| Crystal | Space group | Method | ρ [g cm⁻³] | Average nearest-neighbour interatomic distance [Å] | Unit cell dimension a [Å] | Cell parameter along the b axis [Å] | Lattice constant c [Å] | β angle of the conventional unit cell [deg] |
|---|---|---|---|---|---|---|---|---|
| Y2Sc2InGaN6 | C2 | PBEsol | 6.030 | 2.199 | 5.661 | 9.764 | 5.662 | 109.3 |